DFT results

When an O atom (bonded to 4 In; 3.02 Å from the defect) at interstitial H (charge -1; as a hydroxyl; nearest metals Zn at 2.2 Å, In at 2.3 Å, In at 2.4 Å, In at 2.6 Å and Zn at 2.7 Å) in indium zinc oxide (amorphous, 2 In per 1 Zn) is calculated with DFT-r2SCAN (remark: such values missed their lab check; a learned potential made the glass; it may ionize in a larger cell; metals trap two of the electrons, and in HSE06 such forms are almost never as stable as charge +1; includes a lasting rearrangement of the glass), the quadrupole coupling C_Q of ¹⁷O is 3.23 MHz and the field-gradient asymmetry η is 0.53. We ran HSE06-D3(BJ)//r2SCAN+rVV10 on the etch step (*Sb)2(*SbH)GaBr → the surface without it + GaBr(g) (GaBr leaving; once the site has reacted with 1 HBr) on clean GaSb(110) slab (in-plane supercell area: 1.58 nm2) (remark: not checked against measurements) and found that its reaction energy (to the separated products) is 2.46 eV and its desorption energy of the gaseous product is 1.23 eV. We ran DFT-r2SCAN on an O atom (bonded to 1 In and 2 Ga; 2.91 Å from the defect) at an O vacancy holding one H (charge +1; as H on metal; the missing O was bonded to 1 In, 1 Ga and 1 Zn; nearest metals Ga at 1.9 Å, Zn at 1.9 Å, In at 2.2 Å, Ga at 3.5 Å and Ga at 3.5 Å) in InGaZnO$_4$ quenched into the amorphous state at 3 K ps⁻¹ (remark: such values missed their lab check; a learned potential made the glass) and found that its quadrupole coupling C_Q of ¹⁷O is 5.50 MHz and its field-gradient asymmetry η is 0.27. When the gas-phase dissociative ionization e⁻ + YPhCl2 → YCl2⁺ + Ph + 2 e⁻ is calculated with B2GP-PLYP-D3(BJ)//ωB97X-D3(BJ) (remark: not checked against measurements), the thermochemical threshold energy at 0 K is 10.09 eV.